DFT results

Q: What does HISS give for the (11-20) surface plane of CsCaSbBr6 (P312) (3.7 Å thick film)?
A: The electron affinity (EA) is 3.92 eV.

Task: estimate the HSEsol result for the (100) surface plane of Pb2HfRuO6 (I4/m) (5.6 Å thick film) (remark: doubtful: the run may have ended in a false, metastable or unconverged electronic or spin state).
Answer: electron affinity (EA) 3.78 eV

Q: What does GGA-PBEsol give for the (010) surface plane of Ag2AuGaF6 (C2/m) (8.5 Å thick film)?
A: The electron affinity (EA) is 5.09 eV.

Task: estimate the r2SCAN+D3(BJ) result for an atomically thin sheet of ordered Hf0.5Zr0.25Ti0.25Se2 (P2) (2-layer slab).
Answer: electron affinity (EA) 5.29 eV